First-principles data

r²SCAN gives Zn3Si [Pmmm] (at the lattice parameters of Cu3Si) a calculated E_gap of 0.00 eV.
HISS predicts that CsK2TlCl4 [P2/m] (ε_biax = +2.4% in the (001) plane, all other strains zero) has a calculated E_gap of 5.51 eV.
r²SCAN+D4 gives ordered In0.5Al0.5N [Pmm2] a calculated E_gap of 1.32 eV. Measurements on In0.5Al0.5N (alloy, wurtzite, P63mc) find an optical gap of 2.56 eV (film, sputtered on sapphire, degenerate n-type 10^20-10^21 cm-3, Burstein-Moss shifted).
mBJ predicts that K2NbAsO6 [Fm-3m] has a calculated E_gap of 2.71 eV.